Simulation summary

sphalerite-type AlN with Dy occupying 4.17% of the cation sublattice, stress-free, one quasi-random Al46Dy2N48 cell
functional: r2SCAN+rVV10
Al effective coordination number: 4.0
mean bond length of aluminum atoms: 1.896 Å
Dy effective coordination number: 4.0
mean bond length of dysprosium atoms: 2.177 Å
N effective coordination number: 3.9
mean bond length of nitrogen atoms: 1.899 Å

Al3Sc [Pm-3m], free-standing (100) slab, 0.61 nm thick,, 3 atomic layers, both faces Al-terminated, with 6 H atoms/nm² adsorbed in an ordered layer on the top face, 300 K, current along [011]
functional: r2SCAN meta-GGA
remark: not checked against measurements
ballistic-limit G/W (chemical potential shift Δμ = -0.2 eV): 5.48 G₀/nm
ballistic-limit G/W (chemical potential shift Δμ = -0.1 eV): 5.35 G₀/nm
ballistic-limit G/W (chemical potential shift Δμ = +0.1 eV): 5.28 G₀/nm
ballistic-limit G/W (chemical potential shift Δμ = +0.2 eV): 4.80 G₀/nm